DFT results

NO at the mono-H-terminated Si(110) surface, one H per topmost Si, non-dissociative adsorption, θ = 0.80 nm⁻² | r2SCAN+rVV10 (remark: at best metastable, as a reacted form is lower in r2SCAN+rVV10) | surface distortion energy 0.00 eV | adsorbate contribution to the deformation energy 0.00 eV | interaction energy between the deformed adsorbate and the deformed surface -0.12 eV | Ec^nl contribution to E_ads -0.07 eV | change in zero-point energy upon adsorption 0.02 eV | highest harmonic wavenumber of the adsorbate 1935 cm^-1
SiMe3(NHSiMe3) adsorbed on Si0.5Ge0.5(100), with OH on each dimer's Si and H on its Ge, on alternate sides of the row, non-dissociative adsorption, θ = 0.82 nm⁻² | r2SCAN+rVV10 (remark: one random arrangement of the alloy) | surface distortion energy 0.08 eV | adsorbate contribution to the deformation energy 0.06 eV | interaction energy between the deformed adsorbate and the deformed surface -0.96 eV | Ec^nl contribution to E_ads -0.41 eV
dicobalt hexacarbonyl tert-butylacetylene adsorbed on fluorinated bixbyite In2O3(111), with 3.4 bridging F per nm², coverage 0.56 per nm², intact | r2SCAN+rVV10 | surface distortion energy 0.06 eV | adsorbate contribution to the deformation energy 0.06 eV | interaction energy between the deformed adsorbate and the deformed surface -1.26 eV | Ec^nl contribution to E_ads -0.69 eV
AlEt3 adsorbed on GaN(0001), with NH2 on three in four of the top Ga atoms and NH3 on the rest, non-dissociative adsorption, θ = 0.95 nm⁻² | r2SCAN+rVV10 (remark: the slab has an unscreened polarization field) | surface distortion energy 0.40 eV | adsorbate contribution to the deformation energy 0.63 eV | interaction energy between the deformed adsorbate and the deformed surface -2.23 eV | Ec^nl contribution to E_ads -0.52 eV
RuCp2 adsorbed on bare Co(0001), non-dissociative adsorption, θ = 1.19 nm⁻² | r2SCAN+rVV10 (remark: partly dissociated, with a bond stretched by over 18%; at best metastable, as a reacted form is lower in r2SCAN+rVV10) | surface distortion energy 0.47 eV | adsorbate contribution to the deformation energy 6.10 eV | interaction energy between the deformed adsorbate and the deformed surface -7.68 eV | Ec^nl contribution to E_ads -1.08 eV
CH4 at the mono-H-terminated Ge(111) surface, one H per topmost Ge, non-dissociative adsorption, θ = 0.80 nm⁻² | r2SCAN+rVV10 | surface distortion energy 0.00 eV | adsorbate contribution to the deformation energy 0.00 eV | interaction energy between the deformed adsorbate and the deformed surface -0.09 eV | Ec^nl contribution to E_ads -0.07 eV | change in zero-point energy upon adsorption 0.02 eV | highest harmonic wavenumber of the adsorbate 3144 cm^-1
trisilylamine adsorbed on fluorinated anatase TiO2(101), with 5.2 terminal F and 5.2 bridging F per nm², non-dissociative adsorption, θ = 0.86 nm⁻² | r2SCAN+rVV10 (remark: the gap nearly closes, so it's sensitive to the cell and method; at best metastable, as a reacted form is lower in r2SCAN+rVV10) | surface distortion energy 0.01 eV | adsorbate contribution to the deformation energy 0.03 eV | interaction energy between the deformed adsorbate and the deformed surface -0.45 eV | Ec^nl contribution to E_ads -0.32 eV
ZnEt2 adsorbed on clean IrO2(110), non-dissociative adsorption, θ = 0.83 nm⁻² | r2SCAN+rVV10 (remark: the thin slab distorts; at best metastable, as a reacted form is lower in r2SCAN+rVV10) | surface distortion energy 0.24 eV | adsorbate contribution to the deformation energy 0.58 eV | interaction energy between the deformed adsorbate and the deformed surface -3.22 eV | Ec^nl contribution to E_ads -0.65 eV
WF6 adsorbed at the bare (100) facet of ZrN, non-dissociative adsorption, θ = 0.73 nm⁻² | r2SCAN+rVV10 | surface distortion energy 0.91 eV | adsorbate contribution to the deformation energy 5.74 eV | interaction energy between the deformed adsorbate and the deformed surface -11.88 eV | Ec^nl contribution to E_ads -0.49 eV
SiH3(NEt2) adsorbed on bare monoclinic ZrO2(-111), coverage 0.75 per nm², intact | r2SCAN+rVV10 | surface distortion energy 1.17 eV | adsorbate contribution to the deformation energy 2.32 eV | interaction energy between the deformed adsorbate and the deformed surface -5.26 eV | Ec^nl contribution to E_ads -0.64 eV
acetic acid adsorbed on bare tetragonal W2N(001), of the β-Mo2N type, non-dissociative adsorption, θ = 0.68 nm⁻² | r2SCAN+rVV10 (remark: the surface is metastable, as it has a lower form; at best metastable, as a reacted form is lower in r2SCAN+rVV10) | surface distortion energy 0.28 eV | adsorbate contribution to the deformation energy 3.87 eV | interaction energy between the deformed adsorbate and the deformed surface -6.75 eV | Ec^nl contribution to E_ads -0.42 eV
BF3 adsorbed on the clean La2O3(0001) surface of the hexagonal phase, non-dissociative adsorption, θ = 0.83 nm⁻² | r2SCAN+rVV10 | surface distortion energy 0.37 eV | adsorbate contribution to the deformation energy 2.12 eV | interaction energy between the deformed adsorbate and the deformed surface -5.12 eV | Ec^nl contribution to E_ads -0.23 eV | change in zero-point energy upon adsorption 0.02 eV | highest harmonic wavenumber of the adsorbate 1061 cm^-1